Within r²SCAN+U, Cu2NiSiO5 (space group C2/m) is found to have an E(lowest collinear) − E(noncollinear) of 0.5 meV per magnetic atom, a frozen-geometry noncollinear (NCL) energy gain of 0.4 meV per magnetic atom, an energy lowering from the most stable planar or collinear to a non-coplanar spin structure of 0.0 meV per magnetic atom, a stabilization energy of the most stable spin configuration found, collinear or not, relative to the trial's own configuration of 0.5 meV per magnetic atom, a spin-spin angle θ_ij of the nearest noncollinear pair of 80 degrees and a net magnetization per magnetic atom after relaxation of the spin directions of 0.00 μB.
Within r2SCAN, Ti3Zn2Ga (space group Cmmm) is found to have an incompressibility of 118 GPa.
rhombohedral MgSb₂Te₄ (space group R3̄m) was studied in r²SCAN+rVV10, where its rigidity modulus equals 20 GPa and its Young's modulus equals 49 GPa.
orthorhombic Cu₂ZnSnSe₂S₂ (space group Fmm2) was studied in the RPA on formation and cohesion (on r²SCAN's orbitals) (remark: from white Sn), where its compound formation energy from RPA total energies equals -0.55 eV atom⁻¹.
cubic Ga₈Sb₇P (space group F4̄3m) was studied in HSE06, where its ΔE_f equals -0.25 eV atom⁻¹.
tetragonal MgTi₂Ir₃ (space group P4/mmm) was studied in r2SCAN, where its incompressibility equals 185 GPa.
tetragonal MgCdSi₂P₄ (space group I4̄) was studied in r2SCAN, where its volume equals 21.0 A^3/atom.
tetragonal BaY₂O₂ (space group I4/mmm) was studied in the RPA on the bulk modulus (on r²SCAN's orbitals), where its RPA bulk modulus equals 39.1 GPa.
monoclinic GeSbSe (space group C2/m) was studied in HSE06, where its theoretical bandgap equals 0.54 eV.
Hf4BN2 (space group Cmcm) was studied in the RPA on the volume (on r²SCAN's orbitals), where its V_0 (RPA) equals 13.45 A^3/atom.
Within the relaxation of a second structure type (r²SCAN), rhombohedral NaScTe₂ (space group R3̄m) is found to have a ΔE_g (DFT) on going to the chalcopyrite phase of 1.34 eV and a relative volume change on going to the chalcopyrite phase of 33.7 %.
Within PBEsol+DMFT at 600 K with no U on the anions, Na2Ti4O9 (space group C2/m) (double counting: following, bands: pbesol, kelvin: 600) is found to have a magnetic-ion share of the DMFT DOS at the gap edge where that share is smaller (0 if gapless or if a wide band sets the gap) of 0.00 %.